| Crystal | Symmetry | System | Functional | Remark | Result |
|---|---|---|---|---|---|
| tetragonal Pt<sub>3</sub>Cu<sub>2</sub>Al<sub>3</sub> | P4mm | neutral vacant Cu site (next to 4 Al and 8 Pt), pure-element reservoirs, 32-atom supercell | HSE06 | doubtful: it includes the strain energy of another functional's geometry | formation energy E<sub>f</sub> 0.76 eV |
| monoclinic BaSrGeO<sub>4</sub> | P2<sub>1</sub>/m | neutral vacant O site (site 3 of 3), pure-element reservoirs, 28-atom supercell | PBEsol | - | formation energy E<sub>f</sub> 3.98 eV |
| (10-10) hexagonal Hf<sub>5</sub>MoN<sub>6</sub> surface | P-62m | slab thickness = 9.2 Å | rev-vdW-DF2 | doubtful: it includes the strain energy of another functional's geometry | specific surface energy 2.87 J/m^2 |
| trigonal Co<sub>3</sub>CuAl<sub>2</sub> | P3m1 | - | EAM (force field) | doubtful: it relaxed to a cell whose proportions differ from the given one's by over 8% | bulk modulus B<sub>0</sub> 89 GPa |
| CaAuMgZnGa | C2 | - | WC | doubtful: it includes the strain energy of another functional's geometry | energy of mixing ΔE<sub>mix</sub> (reference states: CaAuZn<sub>2</sub>Ga and CaAuMg<sub>2</sub>Ga, both in space group I4mm) -15.26 meV/atom |
| tetragonal ordered In<sub>0.25</sub>Ga<sub>0.5</sub>Al<sub>0.25</sub>Sb | P-4m2 | neutral vacant Ga site, pure-element reservoirs, 32-atom supercell | r2SCAN+rVV10 | - | formation energy E<sub>f</sub> 2.41 eV |
| cubic Mg<sub>2</sub>Pt<sub>6</sub>B | Fm-3m | neutral vacant B site, pure-element reservoirs, 36-atom supercell | PET-OMat-S (machine-learned potential) | - | formation energy E<sub>f</sub> 1.77 eV |
| (001) cubic CmAs surface | Fm-3m | slab thickness = 8.7 Å | optB86b-vdW+SOC | - | total magnetic moment per atom 3.30 μB/atom |
| r-BN | R3m | Si substituting for N, 1 in 32 | r2SCAN+rVV10 | doubtful | c 10.85 angstrom; volume change per atom 11.94 % |
| monoclinic Mg<sub>8</sub>YAg<sub>4</sub> | C2/m | Cd-on-Mg substitution (12-fold site), 1-in-16 replacement | PBEsol | - | substitution energy E<sub>sub</sub> -0.17 eV |
| rhombohedral SrNiCu<sub>2</sub> | R3m | neutral vacant Cu site (site 2 of 2), pure-element reservoirs, 32-atom supercell | PBEsol | - | formation energy E<sub>f</sub> 0.93 eV |
| monoclinic PtNi<sub>2</sub>Ag<sub>3</sub>O<sub>6</sub> | C2/m | - | PET-OMat-S (machine-learned potential) | without LO-TO splitting | ω<sub>max</sub>(Γ) 596 cm-1 |
| orthorhombic Ti<sub>3</sub>S | Cmcm | P-on-S substitution, 1-in-6 replacement | N12 | - | density of states within about 0.4 eV of the Fermi energy 0.932 states/eV per atom |
| tetragonal Sc<sub>5</sub>CSe<sub>4</sub> | I4/m | - | AM05 | - | density of states within about 0.4 eV of the Fermi energy 0.476 states/eV per atom |
| orthorhombic LaIrZn | Pnma | - | PET-OMAD-S (machine-learned potential) | - | bulk modulus B<sub>0</sub> 101 GPa |
| monoclinic Sr<sub>2</sub>Pd<sub>2</sub>Zn<sub>3</sub> | C2/m | neutral B in an interstitial position, pure-element reservoirs, 28-atom supercell | HSE06 | doubtful: it includes the strain energy of another functional's geometry | formation energy E<sub>f</sub> 1.91 eV |
| (100) monoclinic Ca<sub>2</sub>Ag<sub>3</sub>In<sub>2</sub> surface | C2/m | slab thickness = 15.3 Å | LDA | - | density of states within about 0.2 eV of the Fermi energy 0.576 states/eV per atom |
| Nb2WSi4Ge2 | C2 | - | r2SCAN | - | bulk modulus B<sub>0</sub> 187 GPa |
| monoclinic MnCoPdAu<sub>6</sub> | Cm | - | PBEsol+DMFT | - | largest local d moment surviving at long times in the paramagnet 4.010 μ_B; largest unscreened (instantaneous) d-shell local moment 4.087 μ_B |
| 4H-SnS2 | P63mc | Rh substituting for Sn, 1 in 8 | r2SCAN+rVV10 | - | unit-cell edge length a 3.660 angstrom; c 11.40 angstrom; average of the 6 shortest interatomic distances from the doping site 2.389 angstrom; volume change per atom -4.571 % |
| LaZn<sub>2</sub>In | - | (001)-oriented film, film thickness ~8 Å, plane indexed on the ordered lattice, Cd replacing the outermost In atoms | PBEsol | - | density of states within about 0.2 eV of the Fermi energy 0.730 states/eV per atom |
| cubic HfFeRhIn | F-43m | neutral Hf antisite on the In site, 32-atom simulation cell | PBEsol+DMFT | - | largest local d moment surviving at long times in the paramagnet 0.425 μ_B; largest unscreened (instantaneous) d-shell local moment 1.766 μ_B |
| (11-20) trigonal InBP<sub>2</sub> surface | P3m1 | slab thickness = 9.0 Å | rMS-RPBEl | - | theoretical bandgap energy 0.79 eV |
| (110) tetragonal RuZn<sub>4</sub> surface | I4/m | slab thickness = 13.2 Å | r2SCAN | - | specific surface energy 1.13 J/m^2 |